Crystal; Symmetry; observed; Method; Shear modulus μ [GPa]; Modulus of elasticity in tension [GPa]
VIn31N32; Pm-3m; -; DFT-r2SCAN; 109; 275
fluorite calcium difluoride; -; shear modulus = 42.7 GPa (polycrystal, 298 K, Hill average computed from single-crystal elastic constants), Young's modulus = 111 GPa (polycrystal); DFT-r2SCAN; 44; 114
Bi6TeO12; R-3; -; r2SCAN+rVV10; 25; 68
Cu7Ge; Fm-3m; -; DFT-PBEsol; 49; 134
BaEr2CoO5; Immm; -; r2SCAN+U; 75; 192
Zr3La2Ge4; Pnma; -; DFT-r2SCAN; 56; 141
SnLa2Sb; R-3m; -; r2SCAN+rVV10; 15; 42
Sn18CuHf36P17; P-3m1; -; DFT-r2SCAN; 35; 95
LaCuSi; P63/mmc; -; DFT-PBEsol; 46; 117
Sc4SeS2; Cmcm; -; r2SCAN+rVV10; 38; 101
CrCaO3; Pnma; -; DFT-r2SCAN; 109; 276
VTi4Si3; I4/mcm; -; DFT-r2SCAN; 94; 236
Bi4NiY2; P-4m2; -; r2SCAN+rVV10; 31; 82
GaRh2; Pnma; -; DFT-r2SCAN; 87; 232
Ag2CdSiTe3Se; Cm; -; DFT-r2SCAN; 15; 39
In2Ca2S5; P-3m1; -; r2SCAN+rVV10; 17; 46